Computed values

A surface Co atom (bonded to 9 Co, and to C of the adsorbate; 0.1 Å above the adsorbate-free surface's top heavy atom; one of 2 alike) beside the adsorbed product of the step OMe* → O* + CH3* (earlier: OMe is adsorbed alone) on bare Co(0001) slab (adsorbate coverage of 1.19 per nm²) was studied in r2SCAN ΔSCF on r2SCAN+rVV10 geometries (remark: the product may have lower forms; about the mean of a spin-split line), where its Co 2p3/2 relative binding energy (substrate line set to zero) equals -0.09 eV, its initial-state component of the Co 2p3/2 binding energy shift with respect to the substrate line equals -0.13 eV and its final-state relaxation term in BE(Co 2p3/2) − BE(substrate Co 2p3/2) equals 0.04 eV.